When As substituting for O (site 1 of 2) in Sn3O4 (space group P21/c) (1 in 16) is calculated with HSE06+D3(BJ) (remark: doubtful: it includes the strain energy of another functional's geometry), the substitutional energy is 5.5 eV.
When Cd at the Mg position in cubic MgAg$_{2}$Zn (space group Fm-3m, cubic) (1 of 8 replaced) is calculated with DFT (LDA) (remark: doubtful: it includes the strain energy of another functional's geometry), the substitutional energy is 0.7 eV.
We ran DFT (r2SCAN) on Zn at the Cd position (site 1 of 2) in monoclinic CdHgSSe (space group Pm, monoclinic) (1 of 8 replaced) and found that its substitutional energy is -0.2 eV.
When Sc at the Ca position in orthorhombic Sr$_{2}$CaO$_{3}$ (space group Fddd, orthorhombic) (1 of 4 replaced) is calculated with DFT (PBEsol), the substitutional energy is 0.3 eV.
When Sr at the Rb position (6-fold site) in cubic Rb$_{3}$RhH$_{6}$ (space group Fm-3m, cubic) (1 of 12 replaced) is calculated with hybrid DFT (HSE06) (remark: doubtful: it includes the strain energy of another functional's geometry), the substitutional energy is 1.1 eV.
We ran SevenNet-l3i5 (machine-learned potential) on Ag at the Mg position (site 1 of 2) in tetragonal Mg$_{3}$Cd$_{3}$Zn$_{2}$S$_{8}$ (space group P-4, tetragonal) (1 of 6 replaced) and found that its substitutional energy is 3.0 eV.
When Pb substituting for Hf (3-fold site) in Sc2Hf3N4 (space group P-3m1) (1 in 12) is calculated with DFT (r2SCAN), the substitutional energy is 3.2 eV.
We ran DFT (r2SCAN) on O at the N position (site 1 of 4) in orthorhombic Sc$_{7}$AlN$_{8}$ (space group Pmmm, orthorhombic) (1 of 16 replaced) and found that its substitutional energy is -3.0 eV.
We ran MACE-MPA-0 (machine-learned potential) on As at the Te position (next to 4 Pb and 2 Sn) in triclinic Pb$_{3}$SnSe$_{2}$Te$_{2}$ (space group P1, triclinic) (1 of 8 replaced) and found that its substitutional energy is 0.9 eV.
We ran TM on Pt at the Cu position (next to 10 Cu and 2 Rh) in tetragonal RhCu$_{8}$ (space group I4/mmm, tetragonal) (1 of 24 replaced) (remark: doubtful: it includes the strain energy of another functional's geometry) and found that its substitutional energy is -0.3 eV.
When Ag substituting for Au (site 4 of 4) in Au9CuIn2 (space group P4/mmm) (1 in 18) is calculated with rVV10 (remark: doubtful: it includes the strain energy of another functional's geometry), the substitutional energy is -0.1 eV.
When Li at the Ga position in β-GaSe (1 of 16 replaced) is calculated with DFT (LDA) (remark: doubtful: it includes the strain energy of another functional's geometry), the substitutional energy is 0.6 eV.
When Pb at the In position in trigonal In$_{2}$Se (space group P-3m1, trigonal) (1 of 18 replaced) is calculated with OFR2 (remark: doubtful: it includes the strain energy of another functional's geometry), the substitutional energy is 0.3 eV.
When Sn substituting for Ga (site 2 of 3) in Zr2RuGa8 (space group P4/mmm) (1 in 32) is calculated with hybrid DFT (HSE06) (remark: doubtful: it includes the strain energy of another functional's geometry), the substitutional energy is 0.8 eV.
When Sn at the Ga position in orthorhombic In$_{2}$Ga$_{2}$P$_{3}$As (space group Fmm2, orthorhombic) (1 of 8 replaced) is calculated with r²SCAN+D3(BJ)-ATM (remark: doubtful), the substitutional energy is 1.6 eV.
When P at the S position (next to 1 Ag, 1 In and 2 Sb) in orthorhombic AgInSbS$_{4}$ (space group Imma, orthorhombic) (1 of 16 replaced) is calculated with hybrid DFT (HSE06) (remark: doubtful: the cells may differ in a second way, such as a distortion that only some of them made, so their differences needn't come from the stated change), the substitutional energy is 0.8 eV.
We ran LAK on Bi substituting for S (site 1 of 2) in Pb5S2SeTe2 (space group C2) (1 in 6) (remark: doubtful: it includes the strain energy of another functional's geometry) and found that its substitutional energy is 2.6 eV.
When Cd substituting for Mg in Mg4IrCu (space group I422) (1 in 32) is calculated with MACE-MPA-0 (machine-learned potential), the substitutional energy is 0.3 eV.
We ran hybrid DFT (HSE06) on Mo substituting for Zr (14-fold site) in Zr5Si3 (space group Fmmm) (1 in 20) and found that its substitutional energy is 0.0 eV.
We ran hybrid DFT (HSE06) on Cr substituting for Mo (next to 9 Mo, 2 Ta and 3 Ti) in Ti3TaMo8 (space group Immm) (1 in 24) and found that its substitutional energy is 1.5 eV.
We ran r²SCAN+rVV10 on Zn substituting for Cu in Cu2HgSiS2Te2 (space group C2) (1 in 8) (remark: doubtful) and found that its substitutional energy is 0.1 eV.
We ran r²SCAN+rVV10+SOC on Si at the B position (site 3 of 5) in triclinic GaB$_{5}$P$_{6}$ (space group P1, triclinic) (1 of 10 replaced) (remark: doubtful: it includes the strain energy of another functional's geometry) and found that its substitutional energy is 1.7 eV.
When Cd substituting for Zn (next to 4 Te) in Hg2Zn2STe3 (space group Cm) (1 in 8) is calculated with MACE-MPA-0 (machine-learned potential), the substitutional energy is 0.2 eV.
When Fe at the Al position (6-fold site) in trigonal Pt$_{2}$Al$_{3}$ (space group P-3m1, trigonal) (1 of 18 replaced) is calculated with PET-OMat-S (machine-learned potential), the substitutional energy is 1.9 eV.
We ran DFT (PBEsol) on Zn at the Al position in hexagonal LaCo$_{4}$Al (space group P-6m2, hexagonal) (1 of 6 replaced) and found that its substitutional energy is 0.6 eV.
When Fe at the Pt position in cubic V$_{7}$Pt (space group Im-3m, cubic) (1 of 4 replaced) is calculated with DFT (LDA) (remark: doubtful: it includes the strain energy of another functional's geometry), the substitutional energy is 0.6 eV.
We ran DFT (LDA) on Au at the Pt position in pyrite PtN$_{2}$ (1 of 8 replaced) (remark: doubtful: it includes the strain energy of another functional's geometry) and found that its substitutional energy is 3.2 eV.
When Au at the Cu position in hexagonal Zr$_{3}$PdCu$_{2}$Al$_{3}$ (space group P-62m, hexagonal) (1 of 12 replaced) is calculated with PET-OMAD-S (machine-learned potential), the substitutional energy is -0.8 eV.
We ran hybrid DFT (HSE06) on Sc substituting for Nb in VNb2TaO8 (space group P2/m) (1 in 4) and found that its substitutional energy is -3.8 eV.
When vanadium at the Mo position in orthorhombic MoP$_{2}$ (space group Cmc2$_{1}$, orthorhombic) (1 of 12 replaced) is calculated with hybrid DFT (HSE06), the substitutional energy is 0.0 eV.
We ran DFT (LDA) on Pb at the In position (site 3 of 3) in triclinic In$_{6}$AlPSb$_{6}$ (space group P1, triclinic) (1 of 12 replaced) (remark: doubtful: it includes the strain energy of another functional's geometry) and found that its substitutional energy is 0.9 eV.
When Ga at the Ge position in hexagonal Mg$_{4}$Ir$_{2}$GeSi (space group P-6m2, hexagonal) (1 of 4 replaced) is calculated with hybrid DFT (HSE06), the substitutional energy is 0.2 eV.